Calculated properties

| compound | space group | functional | result |
|---|---|---|---|
| CaNiH3 | Pm-3m | r2SCAN meta-GGA | magnetic moment per atom 0.00 μB/atom |
| InGaAl2O6 | C2/c | r2SCAN meta-GGA | modulus of rigidity 66 GPa; E-modulus 168 GPa |